Calculated properties

hydrogenated amorphous silicon carbonitride (SiCN:H) with 39% H (modelled as Si36N22C28H54), reaction Si-N + H2O → Si-OH + H-N of one molecule with one Si-N bond, at one 1.75 Å bond picked for a low transition state, with the attacked Si bonded to 1 H and 3 N, and the leaving N to 3 Si at angles of 113° and 122° to the bond | transition-state theory on r²SCAN+rVV10 (remark: not checked against measurements; the glass is a bond-switching model; the highest of 2 saddles; no tunnelling or back reaction) | log10 of the prefactor in s⁻¹ (including the zero-point term, 25 °C) 12.4 | log10 of the rate constant in s⁻¹ (once the molecule is beside the bond, 400 °C) 4.8 | log10 of the rate per bond in s⁻¹ (in equilibrium with the gas at 1 bar, 400 °C) 1.5 | log10 of the prefactor in s⁻¹ (including the zero-point term, 400 °C) 11.4 | log10 of the rate constant in s⁻¹ (once the molecule is beside the bond, 900 °C) 7.3 | log10 of the rate per bond in s⁻¹ (in equilibrium with the gas at 1 bar, 900 °C) 3.2
Si2N2O (amorphous), reaction Si-N + H2 → Si-H + H-N of one molecule with one Si-N bond, N bound to 3 Si is displaced from Si with 1 O and 3 N ligands, at a single representative 1.69 Å bond forming Si–N–Si angles of 90° and 156° | transition-state theory on r²SCAN+rVV10 (remark: not checked against measurements; a learned potential made the glass; the attacked bond doesn't fully break; no tunnelling or back reaction) | log10 of the prefactor in s⁻¹ (including the zero-point term, 25 °C) 12.8 | log10 of the rate constant in s⁻¹ (once the molecule is beside the bond, 400 °C) -6.2 | log10 of the rate per bond in s⁻¹ (in equilibrium with the gas at 1 bar, 400 °C) -15.0 | log10 of the prefactor in s⁻¹ (including the zero-point term, 400 °C) 12.4 | log10 of the rate constant in s⁻¹ (once the molecule is beside the bond, 900 °C) 1.5 | log10 of the rate per bond in s⁻¹ (in equilibrium with the gas at 1 bar, 900 °C) -5.9
a-SiOₓ (x = 1.75, Si40O70 model), reaction Si-O + H2O → Si-OH + H-O of one molecule with one Si-O bond, single typical site: bond length 1.62 Å, Si under attack with 4 O neighbors, departing O with 2 Si neighbors and a bond angle of 127° | transition-state theory on r²SCAN+rVV10 (remark: not checked against measurements; the glass is a bond-switching model; no tunnelling or back reaction) | log10 of the prefactor in s⁻¹ (including the zero-point term, 900 °C) 11.1
amorphous SiO2 with one OH group to six Si (modelled as Si36O75H6), reaction Si-O + H2O → Si-OH + H-O of one molecule with one Si-O bond, at one 1.64 Å bond picked for a low transition state, with the attacked Si bonded to 4 O, and the leaving O to 2 Si at an angle of 120° to the bond | transition-state theory on r²SCAN+rVV10 (remark: not checked against measurements; the glass is a bond-switching model; no tunnelling or back reaction) | log10 of the prefactor in s⁻¹ (including the zero-point term, 900 °C) 12.0
porous OSG (SiCOH) with CH3/Si = 2/3 (Si27C18O45H54 cell), reaction Si-CH3 + HCl → Si-Cl + CH4 of one molecule with one Si-CH3 bond, attack on Si bonded to 3 O and 1 C, cleaving one typical 1.83 Å bond to C that carries 3 H and 1 Si, at 110°, 110° and 112° to that bond | transition-state theory on r²SCAN+rVV10 (remark: not checked against measurements; the glass is a bond-switching model; no tunnelling or back reaction) | log10 of the prefactor in s⁻¹ (including the zero-point term, 25 °C) 12.6 | log10 of the rate constant in s⁻¹ (once the molecule is beside the bond, 400 °C) -2.8 | log10 of the rate per bond in s⁻¹ (in equilibrium with the gas at 1 bar, 400 °C) -7.1 | log10 of the prefactor in s⁻¹ (including the zero-point term, 400 °C) 12.3 | log10 of the rate constant in s⁻¹ (once the molecule is beside the bond, 900 °C) 3.5 | log10 of the rate per bond in s⁻¹ (in equilibrium with the gas at 1 bar, 900 °C) -1.6
Hf2Si2O5N2 (amorphous), reaction Hf-O + H2O → Hf-OH + H-O of one molecule with one Hf-O bond, at one 1.89 Å bond picked as typical, with the attacked Hf bonded to 3 O and 2 N, and the leaving O to 1 Si and 1 Hf at an angle of 157° to the bond | transition-state theory on r²SCAN+rVV10 (remark: not checked against measurements; a learned potential made the glass; the attacked bond doesn't fully break; no tunnelling or back reaction) | log10 of the prefactor in s⁻¹ (including the zero-point term, 25 °C) 12.8 | log10 of the prefactor in s⁻¹ (including the zero-point term, 400 °C) 12.5 | log10 of the prefactor in s⁻¹ (including the zero-point term, 900 °C) 12.4
Al2SiO5 (amorphous), reaction Si-O + NH3 → Si-NH2 + H-O of one molecule with one Si-O bond, for one 1.57 Å Si–O bond chosen for a low-energy transition state, attacked Si bonded to 4 O, leaving O bonded to 1 Si and 1 Al with a bond angle of 147° | transition-state theory on r²SCAN+rVV10 (remark: not checked against measurements; a learned potential made the glass; other bonds change too; includes the molecule's move from another atom, where it may react more easily; the attacked bond doesn't fully break; no tunnelling or back reaction) | log10 of the prefactor in s⁻¹ (including the zero-point term, 25 °C) 14.0 | log10 of the prefactor in s⁻¹ (including the zero-point term, 400 °C) 13.3 | log10 of the prefactor in s⁻¹ (including the zero-point term, 900 °C) 13.1
fluorinated silica glass (SiOF) at 7 at.% F (simulated as Si36F8O68), reaction Si-O + HCl → Si-Cl + H-O of one molecule with one Si-O bond, local geometry of one site selected for a low transition state: Si–O 1.63 Å, Si–O–Si 132°, 4 O nearest neighbours at the attacked Si, 2 Si at the leaving O | transition-state theory on r²SCAN+rVV10 (remark: not checked against measurements; the glass is a bond-switching model; the highest of 2 saddles; rough, as the saddle's unstable mode wasn't resolved; no tunnelling or back reaction) | log10 of the prefactor in s⁻¹ (including the zero-point term, 900 °C) 10.4
CaMgSi2O6 (amorphous), reaction Ca-O + H2O → Ca-OH + H-O of one molecule with one Ca-O bond, at one 2.36 Å bond picked as typical, with the attacked Ca bonded to 6 O, and the leaving O to 1 Si, 1 Mg and 1 Ca at angles of 104° and 129° to the bond | transition-state theory on r²SCAN+rVV10 (remark: not checked against measurements; a learned potential made the glass; other bonds change too; the attacked bond doesn't fully break; no tunnelling or back reaction) | log10 of the prefactor in s⁻¹ (including the zero-point term, 25 °C) 12.9 | log10 of the prefactor in s⁻¹ (including the zero-point term, 400 °C) 12.8 | log10 of the prefactor in s⁻¹ (including the zero-point term, 900 °C) 12.8
amorphous silicon nitride with 20 at.% incorporated H (SiN:H, simulated as Si44N62H26), reaction Si-N + NH3 → Si-NH2 + H-N of one molecule with one Si-N bond, attack on Si bonded to 4 N, cleaving one typical 1.71 Å bond to N that links 3 Si, at 111° and 131° to that bond | transition-state theory on r²SCAN+rVV10 (remark: not checked against measurements; the glass is a bond-switching model; the attacked bond doesn't fully break; no tunnelling or back reaction) | log10 of the prefactor in s⁻¹ (including the zero-point term, 900 °C) 13.1
amorphous SiOCN network in which 11% of the atoms are hydrogen (simulation cell Si40O40N18C10H14), reaction Si-N + HCl → Si-Cl + H-N of one molecule with one Si-N bond, one bond picked for low TS energy, r = 1.69 Å, attacked Si coordination: 2 O + 2 N, leaving N coordination: 1 H + 2 Si (117°, 135° to the bond) | transition-state theory on r²SCAN+rVV10 (remark: not checked against measurements; the glass is a bond-switching model; the highest of 2 saddles; the attacked bond doesn't fully break; a higher saddle may lie on the way; no tunnelling or back reaction) | log10 of the prefactor in s⁻¹ (including the zero-point term, 900 °C) 11.2
SiO2 (amorphous), reaction Si-O + HF → Si-F + H-O of one molecule with one Si-O bond, single typical site: bond length 1.63 Å, Si under attack with 4 O neighbors, departing O with 2 Si neighbors and a bond angle of 128° | transition-state theory on r²SCAN+rVV10 (remark: not checked against measurements; a learned potential made the glass; no tunnelling or back reaction) | log10 of the prefactor in s⁻¹ (including the zero-point term, 900 °C) 11.7
amorphous organosilica (SiCOH) with a quarter of its siloxane linkages replaced by Si-CH2-Si (represented by Si32C16O48H32), reaction Si-O + H2O → Si-OH + H-O of one molecule with one Si-O bond, one representative site, d(Si–O) = 1.63 Å, ∠Si–O–Si = 145°, attacked Si bound to 2 O + 2 C, leaving O to 2 Si | transition-state theory on r²SCAN+rVV10 (remark: not checked against measurements; the glass is a bond-switching model; rough, as the saddle's unstable mode wasn't resolved; no tunnelling or back reaction) | log10 of the prefactor in s⁻¹ (including the zero-point term, 25 °C) 11.6 | log10 of the rate constant in s⁻¹ (once the molecule is beside the bond, 400 °C) -3.5 | log10 of the rate per bond in s⁻¹ (in equilibrium with the gas at 1 bar, 400 °C) -6.4 | log10 of the prefactor in s⁻¹ (including the zero-point term, 400 °C) 11.3 | log10 of the rate constant in s⁻¹ (once the molecule is beside the bond, 900 °C) 2.7 | log10 of the rate per bond in s⁻¹ (in equilibrium with the gas at 1 bar, 900 °C) -1.5
BPSG oxide with atomic ratios B/Si = 3/14 and P/Si = 2/14 (simulation cell Si28B6P4O75), reaction P-O + H2 → P-H + H-O of one molecule with one P-O bond, one representative 1.57 Å P–O bond in a 128° P–O–Si linkage, with 4 O ligands on the attacked P and 1 P and 1 Si on the leaving O | transition-state theory on r²SCAN+rVV10 (remark: not checked against measurements; the glass is a bond-switching model; the highest of 2 saddles; the H passes by way of another atom; a higher saddle may lie on the way; no tunnelling or back reaction) | log10 of the prefactor in s⁻¹ (including the zero-point term, 900 °C) 10.4
Si30C10O55H30 supercell representing OSG (SiCOH) with 1 terminal methyl per 3 Si, reaction Si-O + HCl → Si-Cl + H-O of one molecule with one Si-O bond, one representative site, d(Si–O) = 1.63 Å, ∠Si–O–Si = 144°, attacked Si bound to 3 O + 1 C, leaving O to 2 Si | transition-state theory on r²SCAN+rVV10 (remark: not checked against measurements; the glass is a bond-switching model; the highest of 2 saddles; no tunnelling or back reaction) | log10 of the prefactor in s⁻¹ (including the zero-point term, 900 °C) 12.5
a-SiOₓ (x = 1.5, Si44O66 model), reaction Si-Si + H2O → Si-OH + H-Si of one molecule with one Si-Si bond, at one 2.42 Å bond picked for a low transition state and for a low product, with the attacked Si bonded to 2 O and 2 Si, and the leaving Si to 2 O and 2 Si at angles of 102°, 111° and 117° to the bond | transition-state theory on r²SCAN+rVV10 (remark: not checked against measurements; the glass is a bond-switching model; no tunnelling or back reaction) | log10 of the prefactor in s⁻¹ (including the zero-point term, 900 °C) 13.1
amorphous silicon oxycarbide with 9% C and no H (modelled as Si42C10O64), reaction Si-C + H2O → Si-OH + H-C of one molecule with one Si-C bond, at one 1.98 Å bond picked for a low product, with the attacked Si bonded to 3 O and 1 C, and the leaving C to 4 Si at angles of 108°, 108° and 120° to the bond | transition-state theory on r²SCAN+rVV10 (remark: not checked against measurements; the glass is a bond-switching model; other bonds change too; the highest of 3 saddles; includes the molecule's move from another atom, where it may react more easily; rough, as the saddle's unstable mode wasn't resolved; a higher saddle may lie on the way; no tunnelling or back reaction) | log10 of the prefactor in s⁻¹ (including the zero-point term, 25 °C) 12.8 | log10 of the rate constant in s⁻¹ (once the molecule is beside the bond, 400 °C) 2.9 | log10 of the prefactor in s⁻¹ (including the zero-point term, 400 °C) 12.7 | log10 of the rate constant in s⁻¹ (once the molecule is beside the bond, 900 °C) 7.0 | log10 of the prefactor in s⁻¹ (including the zero-point term, 900 °C) 12.6
HfO2 (amorphous), reaction Hf-O + H2O → Hf-OH + H-O of one molecule with one Hf-O bond, for a single typical 2.21 Å bond, target Hf 6-fold coordinated by O, leaving O 4-fold by Hf at 92°, 97° and 121° to the bond | transition-state theory on r²SCAN+rVV10 (remark: not checked against measurements; a learned potential made the glass; other bonds change too; rough, as the saddle's unstable mode wasn't resolved; no tunnelling or back reaction) | log10 of the prefactor in s⁻¹ (including the zero-point term, 25 °C) 13.9 | log10 of the prefactor in s⁻¹ (including the zero-point term, 400 °C) 13.5 | log10 of the prefactor in s⁻¹ (including the zero-point term, 900 °C) 13.4
amorphous sp²-bonded BN, reaction B-N + NH3 → B-NH2 + H-N of one molecule with one B-N bond, at one 1.5 Å bond picked as typical, with the attacked B bonded to 3 N, and the leaving N to 3 B at angles of 114° and 115° to the bond | transition-state theory on r²SCAN+rVV10 (remark: not checked against measurements; the glass is a bond-switching model; other bonds change too; the highest of 2 saddles; includes the molecule's move from another atom, where it may react more easily; no tunnelling or back reaction) | log10 of the prefactor in s⁻¹ (including the zero-point term, 25 °C) 14.8 | log10 of the rate constant in s⁻¹ (once the molecule is beside the bond, 400 °C) 0.6 | log10 of the prefactor in s⁻¹ (including the zero-point term, 400 °C) 13.8 | log10 of the rate constant in s⁻¹ (once the molecule is beside the bond, 900 °C) 6.0 | log10 of the prefactor in s⁻¹ (including the zero-point term, 900 °C) 13.6
P-doped amorphous SiO2 (PSG) with eight Si atoms for every P atom (simulation cell Si32P4O74), reaction P-O + HCl → P-Cl + H-O of one molecule with one P-O bond, local geometry of one site picked for a low-energy final state: 1.58 Å bond from the attacked P (4 O ligands) to the leaving O (bound to 1 P and 1 Si, 143° apart) | transition-state theory on r²SCAN+rVV10 (remark: not checked against measurements; the glass is a bond-switching model; rough, as the saddle's unstable mode wasn't resolved; no tunnelling or back reaction) | log10 of the prefactor in s⁻¹ (including the zero-point term, 25 °C) 12.3 | log10 of the rate constant in s⁻¹ (once the molecule is beside the bond, 400 °C) -7.9 | log10 of the rate per bond in s⁻¹ (in equilibrium with the gas at 1 bar, 400 °C) -14.5 | log10 of the prefactor in s⁻¹ (including the zero-point term, 400 °C) 12.6 | log10 of the rate constant in s⁻¹ (once the molecule is beside the bond, 900 °C) 0.9 | log10 of the rate per bond in s⁻¹ (in equilibrium with the gas at 1 bar, 900 °C) -6.0
Si-rich a-SiN:H with 13 at.% H (Si52N56H16 model), reaction Si-N + NH3 → Si-NH2 + H-N of one molecule with one Si-N bond, at one 1.78 Å bond picked as typical, with the attacked Si bonded to 3 N and 1 Si, and the leaving N to 3 Si at angles of 116° and 122° to the bond | transition-state theory on r²SCAN+rVV10 (remark: not checked against measurements; the glass is a bond-switching model; the attacked bond doesn't fully break; no tunnelling or back reaction) | log10 of the prefactor in s⁻¹ (including the zero-point term, 25 °C) 12.9 | log10 of the rate constant in s⁻¹ (once the molecule is beside the bond, 400 °C) -7.1 | log10 of the rate per bond in s⁻¹ (in equilibrium with the gas at 1 bar, 400 °C) -9.9 | log10 of the prefactor in s⁻¹ (including the zero-point term, 400 °C) 12.0 | log10 of the rate constant in s⁻¹ (once the molecule is beside the bond, 900 °C) 0.7 | log10 of the rate per bond in s⁻¹ (in equilibrium with the gas at 1 bar, 900 °C) -3.5
hydrogenated amorphous silicon carbide (SiC:H) with 42% H (modelled as Si40C44H60), reaction Si-Si + H2O → Si-OH + H-Si of one molecule with one Si-Si bond, at one 2.31 Å bond picked as typical, with the attacked Si bonded to 1 H, 2 C and 1 Si, and the leaving Si to 2 C and 2 Si at angles of 103°, 113° and 114° to the bond | transition-state theory on r²SCAN+rVV10 (remark: not checked against measurements; the glass is a bond-switching model; other bonds change too; no tunnelling or back reaction) | log10 of the prefactor in s⁻¹ (including the zero-point term, 900 °C) 12.4
Si4O5N2 (amorphous), reaction Si-N + NH3 → Si-NH2 + H-N of one molecule with one Si-N bond, N bound to 3 Si is displaced from Si with 3 O and 1 N ligands, at a single representative 1.76 Å bond forming Si–N–Si angles of 111° and 119° | transition-state theory on r²SCAN+rVV10 (remark: not checked against measurements; a learned potential made the glass; a higher saddle may lie on the way; no tunnelling or back reaction) | log10 of the prefactor in s⁻¹ (including the zero-point term, 900 °C) 12.4
hydrogenated amorphous carbon with 36 atomic percent hydrogen (simulated as C96H54), reaction C=C + H2O → C(OH)-CH of one molecule with one C=C bond, at one 1.34 Å bond picked as typical, with the attacked C bonded to 1 H and 2 C, and the double bond's other C to 3 C at angles of 117° and 126° to the bond | transition-state theory on r²SCAN+rVV10 (remark: not checked against measurements; the glass is a bond-switching model; no tunnelling or back reaction) | log10 of the prefactor in s⁻¹ (including the zero-point term, 900 °C) 12.8
hydrogenated amorphous silicon, with 10% H (modelled as H12Si108), reaction Si-Si + HF → Si-F + H-Si of one molecule with one Si-Si bond, at one 2.45 Å bond picked for a low transition state, with the attacked Si bonded to 4 Si, and the leaving Si to 4 Si at angles of 102°, 114° and 118° to the bond | transition-state theory on r²SCAN+rVV10 (remark: not checked against measurements; a learned potential made the glass; other bonds change too; the highest of 4 saddles; a higher saddle may lie on the way; no tunnelling or back reaction) | log10 of the prefactor in s⁻¹ (including the zero-point term, 25 °C) 14.4 | log10 of the rate constant in s⁻¹ (once the molecule is beside the bond, 400 °C) 7.0 | log10 of the prefactor in s⁻¹ (including the zero-point term, 400 °C) 13.2 | log10 of the rate constant in s⁻¹ (once the molecule is beside the bond, 900 °C) 9.3 | log10 of the prefactor in s⁻¹ (including the zero-point term, 900 °C) 12.9
Si46N32C26H28 model of a-SiCN:H at 21 at% H, reaction Si-N + H2O → Si-OH + H-N of one molecule with one Si-N bond, one site chosen for a low TS energy: bond length 1.84 Å, Si under attack bound to 1 N and 3 C, departing N bound to 3 Si at 84° and 132° from the bond | transition-state theory on r²SCAN+rVV10 (remark: not checked against measurements; the glass is a bond-switching model; no tunnelling or back reaction) | log10 of the prefactor in s⁻¹ (including the zero-point term, 25 °C) 12.7 | log10 of the prefactor in s⁻¹ (including the zero-point term, 400 °C) 12.0 | log10 of the prefactor in s⁻¹ (including the zero-point term, 900 °C) 11.7
La2Si2O7 (amorphous), reaction La-O + H2O → La-OH + H-O of one molecule with one La-O bond, one representative site: d(La–O) = 2.64 Å, attacked La neighbors 8 O, leaving O neighbors 1 Si + 3 La, ∠La–O–X = 94°, 98°, 113° from this bond | transition-state theory on r²SCAN+rVV10 (remark: not checked against measurements; a learned potential made the glass; other bonds change too; the attacked bond doesn't fully break; a higher saddle may lie on the way; no tunnelling or back reaction) | log10 of the prefactor in s⁻¹ (including the zero-point term, 25 °C) 13.2 | log10 of the prefactor in s⁻¹ (including the zero-point term, 400 °C) 13.2 | log10 of the prefactor in s⁻¹ (including the zero-point term, 900 °C) 13.3
amorphous SiBCN network in which 8% of the atoms are hydrogen (simulation cell Si28B24N54C8H10), reaction B-N + NH3 → B-NH2 + H-N of one molecule with one B-N bond, breaking one 1.51 Å bond picked to give a low-energy product, where the target B has 3 bonds to N and the outgoing N has 1 to B and 2 to Si, the breaking one meeting the others at 96° and 105° | transition-state theory on r²SCAN+rVV10 (remark: not checked against measurements; the glass is a bond-switching model; other bonds change too; the search may have missed a lower form; no tunnelling or back reaction) | log10 of the prefactor in s⁻¹ (including the zero-point term, 25 °C) 11.4 | log10 of the prefactor in s⁻¹ (including the zero-point term, 400 °C) 10.8 | log10 of the prefactor in s⁻¹ (including the zero-point term, 900 °C) 10.5
methyl-terminated OSG (SiCOH) with Me/Si = 1.0 (Si22C22O33H66 cell), reaction Si-O + H2O → Si-OH + H-O of one molecule with one Si-O bond, one representative site, d(Si–O) = 1.63 Å, ∠Si–O–Si = 130°, attacked Si bound to 3 O + 1 C, leaving O to 2 Si | transition-state theory on r²SCAN+rVV10 (remark: not checked against measurements; the glass is a bond-switching model; no tunnelling or back reaction) | log10 of the prefactor in s⁻¹ (including the zero-point term, 900 °C) 11.6